DFT results

Compound	Space group	Functional	Result	measured
monoclinic Sc2WC2	C2/c	r²SCAN	cell volume per atom 14 Å3/atom	-
monoclinic Mg2Zn9GeF24	C2/m	HSE	computed SOC-corrected band gap 4.80 eV; density 4.50 g/cc; energy above the lowest-energy combination of other phases 32 meV per atom	-
orthorhombic Ti2VN3(130)	Immm	r²SCAN	E_vac − EF 2.9 eV	-
LTO La2CuO4	-	r²SCAN	shear modulus 65 GPa; E-modulus 168 GPa	shear modulus 63 GPa (ceramic, corrected to zero porosity), Young's modulus 161.1 GPa (ceramic, corrected to zero porosity)
Tc9Al8Ge10	Pmm2	r²SCAN	cell volume per atom 14 Å3/atom	-
antiperovskite Mg3SbN	-	r²SCAN	density 4.23 g/cc; energy above the lowest-energy combination of other phases -37 meV per atom; cohesion energy 3.25 eV/atom	-
orthorhombic Zr2O3Te	Pcca	r2SCAN+rVV10	energy above the lowest-energy combination of other phases 33 meV per atom	-
monoclinic Al4TiO8	C2/m	HSE	computed Eg^dir 4.19 eV	-